linear response in PBEsol run on BeSc2Zn3 (space group #166) finished: λ_ep = 0.53
r2SCAN meta-GGA run on CuLa2NiSn2 (space group #187) finished: volume = 24.9 Å3/atom
r²SCAN+rVV10, from the optical spectrum run on Be7Ir4Pt (space group #123), wavelength: 633, thickness: 10 finished: Drude plasma energy ħω_p = 6.48 eV
r2SCAN meta-GGA run on BaCuO4RbZr (space group #129) finished: static dielectric constant ε_0 = 21.9
r2SCAN meta-GGA run on Sc2MgFe (space group P4/mmm) finished: ΔE_f = -0.03 eV/atom
HSE06 hybrid DFT run on FH7Mg4 (space group #8) finished: volume = 15.8 Å3/atom
r²SCAN+rVV10 run on vacancy-ordered double perovskite dicesium tin hexaiodide finished: calculated band-gap energy = 0.26 eV
r2SCAN meta-GGA run on MgPt2Y (space group #225) finished: solar absorption efficiency of a flat surface = 24 %, plasmonic quality factor −ε_1/ε_2 at 633 nm = 2.30, reflectance (633 nm) = 82 %, visible light transmittance of a film 10 nm thick = 53 %, difference in %R between polarizations (λ = 633 nm) = 0 points, plasma frequency anisotropy ω_p,mid/ω_p,max along the principal axes = 1